{"compound": "chemisorbed oxygen on Ta(110)", "method": "r²SCAN (our DFT code)", "remark": "may be unconverged", "work function at 1/4 ML relative to the clean surface [eV]": -0.32}
{"compound": "chemisorbed oxygen on Hf(0001)", "method": "the mean of r²SCAN and BEEF-vdW", "remark": "may be unconverged", "work function at 1/4 ML relative to the clean surface [eV]": -0.29}
{"compound": "oxygen on a monolayer of Al on Ag(111)", "method": "the mean of r²SCAN and BEEF-vdW", "remark": "may be unconverged", "work function at 1/4 ML relative to the clean surface [eV]": -0.18}
{"compound": "O/Ni/Zn/Ni(111) at +2% strain", "method": "r²SCAN (our DFT code)", "remark": "may be unconverged", "work function at 1/4 ML relative to the clean surface [eV]": 0.52}
{"compound": "O/Co(1 ML)/Ni(111) (ε = +2%)", "method": "r²SCAN (our DFT code)", "remark": "may be unconverged", "work function at 1/4 ML relative to the clean surface [eV]": 0.56}
{"compound": "oxygen on a monolayer of Co on Cu on Ni(111)", "method": "BEEF-vdW (Quantum ESPRESSO)", "remark": "may be unconverged", "work function at 1/4 ML relative to the clean surface [eV]": 0.63}
{"compound": "chemisorbed oxygen on Th(111)", "method": "the mean of r²SCAN and BEEF-vdW", "remark": "may be unconverged", "work function at 1/4 ML relative to the clean surface [eV]": 0.00}
{"compound": "oxygen chemisorbed on a one-atom-thick titanium overlayer on the (0001) face of rhenium", "method": "HSE06 (VASP)", "remark": "may be unconverged", "work function at 1/4 ML relative to the clean surface [eV]": 0.36}
{"compound": "O/Al(1 ML)/Rh(111) (ε = +0.7%)", "method": "the mean of r²SCAN and BEEF-vdW", "remark": "may be unconverged", "work function at 1/4 ML relative to the clean surface [eV]": 0.27}
{"compound": "chemisorbed oxygen on Re(0001)", "method": "HSE06 (our DFT code)", "remark": "may be unconverged", "work function at 1/4 ML relative to the clean surface [eV]": 0.12}
{"compound": "O/Re(1 ML)/Ir(111) (ε = -3.5%)", "method": "r²SCAN (our DFT code)", "remark": "may be unconverged", "work function at 1/4 ML relative to the clean surface [eV]": -0.05}